crystal & symmetry & case & method & VBM depth below vacuum [eV] \\
\hline
orthorhombic CaSn$_2$Te$_3$(001) & Immm & thickness t = 13.4 Å & GGA-PBEsol & 4.7 \\